Calculated properties

r²SCAN+rVV10 gives Y2InS [R3m, no. 160] an imaginary part of the interband dielectric function at 0.5 eV of 49, an imaginary part of the interband dielectric function at 0.75 eV of 29, an imaginary part of the interband dielectric function at 1 eV of 14, an imaginary part of the interband dielectric function at 1.25 eV of 20, an imaginary part of the interband dielectric function at 1.5 eV of 19 and an imaginary part of the interband dielectric function at 2 eV of 16.
r2SCAN gives tetragonal ytterbium dicarbide an imaginary part of the interband dielectric function at 3 eV of 2.0 and an imaginary part of the interband dielectric function at 5 eV of 3.3.